crystal & case & functional & result \\
\hline
gaseous AlCl3(NH3)⁺ & doublet, cation of: amminetrichloroaluminium & ωB97X-D3(BJ) & zero-point energy 1.209 eV; lowest harmonic wavenumber 80 cm-1; highest harmonic wavenumber 3536 cm-1 \\
gaseous Si(SiMe3)Cl2 & name: dichloro(trimethylsilyl)silicon & ωB97X-D3(BJ) & zero-point energy 3.157 eV \\
gaseous Ir(allyl)(CO) & name: (allyl)(carbonyl)iridium & ωB97X-D3(BJ) & zero-point energy 2.171 eV \\
gaseous C7F8⁺ & doublet, cation of: octafluorotoluene & ωB97X-D3(BJ) & zero-point energy 1.768 eV \\
gaseous HOCH2CH2OH⁺ & doublet, cation of: ethylene glycol & ωB97X-D3(BJ) & zero-point energy 2.309 eV \\
gaseous InH2(OH2) & name: aquadihydridoindium & ωB97X-D3(BJ) & zero-point energy 0.942 eV; lowest harmonic wavenumber 152 cm-1; highest harmonic wavenumber 3924 cm-1 \\
gaseous BMeF2 & name: difluoro(methyl)borane & ωB97X-D3(BJ) & zero-point energy 1.266 eV; lowest harmonic wavenumber 124 cm-1; highest harmonic wavenumber 3170 cm-1 \\
gaseous AsHEt⁻ & singlet, anion of: ethylhydridoarsenic & ωB97X-D3(BJ) & zero-point energy 1.946 eV \\